Simulation summary

Q: What does r2SCAN meta-GGA give for AlBSb2 (C2/m, no. 12)?
A: The mean density of states in a window of roughly ±0.4 eV centred on EF is 0.147 states/eV per atom.

Task: estimate the DFT (PBE) result for HgGeAsBi (R3m, no. 160).
Answer: V/N 31.7 A^3/atom